Computed values

A Ga atom (bonded to 4 O at 1.85 to 1.93 Å) in a-InGaZnO4 (low density, 5.24 g/cc) (defect-free, quenched sample 2) was studied in r²SCAN (remark: such values missed their lab check; a learned potential made the glass), where its ⁷¹Ga NMR quadrupolar coupling parameter C_Q equals -18.3 MHz and its quadrupole asymmetry parameter η equals 0.55.